Computed values

r2SCAN+rVV10 run on a-HfO₂ slab with 6.7 surface OH per nm², reaction O-H* + Hf(MeCp)2Me(OMe) → O-Hf(MeCp)2(OMe)* + CH4 (Hf(MeCp)2Me(OMe) = methoxo(methyl)bis(methylcyclopentadienyl)hafnium) at a full inhibitor layer of ethanol (bound by EtOH + OH* → C2H5O* + H2O; 5.9 per nm²), less one molecule per cell,, 1.19 nm² cell (remark: not checked against measurements; a spectator ligand has slipped on or left its metal; one patch of a glass that a learned potential made) finished: transition-state energy (relative to the separated reactants) = 1.60 eV, activation barrier (from the adsorbed state) = 2.56 eV, shift of the transition-state energy by the inhibitor (inhibited less uninhibited surface, each at its best site) = 2.23 eV, reaction energy (from the separated reactants to the adsorbed products) = -0.27 eV, reaction energy (from the separated reactants to the separated products) = -0.33 eV
r2SCAN+rVV10 run on bare W(110) surface, reaction [C2H5S]* + Hf(NMe2)4 → NMe2* + [C2H5S]Hf(NMe2)3 (Hf(NMe2)4 = tetrakis(dimethylamido)hafnium) at a full inhibitor layer of diethyl disulfide (bound by Et2S2 → 2 C2H5S*; 2.7 per nm²), less one molecule per cell,, 1.48 nm² cell (remark: not checked against measurements; an unconfirmed saddle) finished: transition-state energy (relative to the separated reactants) = -0.22 eV, activation barrier (from the adsorbed state) = 0.70 eV